Simulation summary

- orthorhombic germanium selenide, Ag_i center, Ag chemical potential of 0 eV relative to its elemental reference: r²SCAN+rVV10 with HSE06 band edges (remark: a lower state may be missing; not checked against measurements) E_f(q = +1, EF = E_VBM) 0.55 eV, E_f(q = 0, EF = E_VBM) 1.65 eV, E_f(q = -1, EF = E_VBM) 2.50 eV, formation energy with the Fermi level at midgap 1.22 eV
- single tantalum adatom on copper (111) subjected to 1.5% in-plane biaxial compression: RPBE (remark: the same calculation in r2SCAN+rVV10 missed its lab check on metal adatoms) adatom adsorption energy, E_ads = E(slab+atom) − E(slab) − E(atom) -3.276 eV
- Q³ α-cristobalite SiO2(101) surface (4.9 SiOH nm⁻²), band of the Si-O stretch of OH bonded to Si (mixed with the bend of OH bonded to Si; motion of the slab's own bonds; the lower in wavenumber of 2 such; one mode per cell) at the reacting site after the step O-H* + HfCp2Cl2 → O-Hf(C5H5)2Cl* + HCl, 1.6 nm² surface cell: rev-vdW-DF2 (remark: the product may have lower forms) mean bond distance of the stretching bonds 1.640 Å
- gas-phase dissociative electron capture by [WCl5(py)] producing [WCl5]⁻ and neutral pyridine, py: pyridine: r²SCAN-D4//ωB97X-D3(BJ) (remark: not checked against measurements) thermodynamic energy threshold E_thr at 0 K -1.84 eV
- V_N–F complex near the SiO2/polar GaN interface, 3.9 Å into the GaN from its (0001) gallium-face interface with SiO2 (interface 1): TASK (remark: one site in one model; shallow levels aren't counted) most stable defect charge state with the Fermi energy at the valence-band maximum of GaN 2 e, stable charge state at the CBM of GaN 0.00 e
- diamond cubic Si (space group Fd-3m), Ga on Si's site next to Sn on Si's site, net spin 1 μB at charge 0 and 0 μB at charge -1: HISS + one-dimensional multiphonon theory with HSE06 coupling (remark: the pair isn't bound at some charges; from an extrapolated curve; near or past the s-wave limit, so it only shows fast capture; such values missed their lab check badly, and real capture can be far faster) hole capture cross section by direct multiphonon emission at room temperature for the defect in charge state -1 1.5e-13 cm²
- Al(acac)(CH3)(ads) on Rh(100), acac: acetylacetonate: r²SCAN+rVV10//rev-vdW-DF2 (remark: the same calculation in rev-vdW-DF2 missed its lab check) E_f (vs. Al(s), CH4(g), H2O(g), H2(g)) 1.53 eV
- pyridine adsorbed on Ge(111), with one H on each top Ge atom, coverage 0.80 per nm², intact: r²SCAN+rVV10 shortest adsorbate-surface C(ads)···H(surf) contact (non-bonded) 2.78 Å